According to DFT-r2SCAN, an O atom (bonded to 2 Ga and 1 Zn; 2.94 Å from the defect) at an O vacancy holding one H (charge +1; as H on metal; the missing O was bonded to 1 In and 2 Ga; nearest metals Ga at 1.8 Å, Ga at 1.8 Å, In at 2.2 Å, Zn at 3.4 Å and In at 3.4 Å) in low-density non-crystalline InGaZnO₄ (mass density 5.53 g/cm³) (remark: such values missed their lab check; a learned potential made the glass) has a quadrupole coupling C_Q of ¹⁷O of 5.37 MHz and a field-gradient asymmetry η of 0.48.